AgInTe₂ (112̄0) surface [R3m], t_film = 4.7 Å by PBE → VBM depth below vacuum 5.4 eV
BiNbTe3Se [Pmn21] by LDA → electronic DOS in a window of about ±0.4 eV centered on the Fermi energy 0.501 states/eV per atom